Within MACE-MPA-0 (machine-learned potential), In2CdGeSe4 in I-42m is found to have a ΔE_f of -0.37 eV/atom.

Within DFT (r2SCAN), a B-on-C substitution (BC) in Ti2TlC in P63/mmc (1-in-8 replacement) is found to have a DOS within ~0.4 eV of E_F of 0.377 states/eV per atom.

Within MS1, neutral Ag on the Sc site (AgSc) in Sc2Ag2SnS6 in C2/m (33-atom host supercell) is found to have a calculated largest gap near E_F of 0.637 eV and a calculated E_gap (HOMO-LUMO) of 0.000 eV.

A neutral Pd vacancy (next to 8 Cu and 4 Pd) in Pd3Cu5 in Cmmm (32-atom cell, Cu-rich) was studied in hybrid DFT (HSE06) (remark: doubtful: it includes the strain energy of another functional's geometry), where its defect formation energy equals 0.87 eV.

AgAl7(11-20) surface in R-3m (7.2 Å thick film) was studied in HSEsol (remark: doubtful: it includes the strain energy of another functional's geometry), where its surface energy equals 1.10 J/m2.

B4PAs2Sb(11-20) surface in R3m (5.1 Å thick film) was studied in DFT (LDA) (remark: doubtful), where its electron work function equals 5.51 eV.

Within optB88-vdW, a Mn-on-Cu substitution (MnCu) (8-fold site) in CuFeSb in R3m (1-in-8 replacement) is found to have a DOS within ~0.4 eV of E_F of 0.624 states/eV per atom, a spin polarization near the Fermi level of -17.17 %, a total spin moment per cell of 20.14 Bohr magnetons and a max. atomic spin moment m_s of 2.990 Bohr magnetons.

Within DFT (r2SCAN), a Li-on-Zn substitution (LiZn) in LaPdZn in Pnma (1-in-8 replacement) is found to have a lattice parameter a of 7.229 Å, a lattice parameter b of 4.373 Å, a cell parameter along the c axis of 8.208 Å, an average bond length at the dopant site (4 nearest neighbors) of 2.786 Å and a ΔV_atom/V_atom of 0.656 %.